Calculated properties

Formula, Symmetry, Functional, Remark, net spin moment [μ_B/atom]
Ta5Ge3B, P63/mcm, LDA, -, 0.0
BiMnO(AsO4), P-1, r2SCAN, -, 0.0
1:2 ordered perovskite barium calcium niobate, -, r²SCAN+rVV10, -, 0.0
Nb6Cu7, R-3m, r2SCAN, -, 0.2
Ta2CrB2, P4/mbm, r2SCAN, -, 0.0
Y3Pd5, P-62m, r2SCAN, -, 0.0
SrGe2P2, P42mc, r²SCAN+rVV10, -, 0.0
Sr15Cu8PdO24, C2, r²SCAN+U, the magnetic order is undecided, 0.0
Li7CuMg48Sc8O64, I4/mmm, r2SCAN, -, 0.0
Mg18Zn8WO27, R-3m, r2SCAN, the magnetic order is undecided, 0.1
CaPrAlO4, I4mm, r2SCAN, 4f moments left out, 0.0
LaAg2Bi2, Cmcm, r²SCAN+rVV10, -, 0.0